LDA run on GeSc₂Se₂Te₂ (space group I4̄m2, tetragonal) finished: atomic volume = 25.0 Å3/atom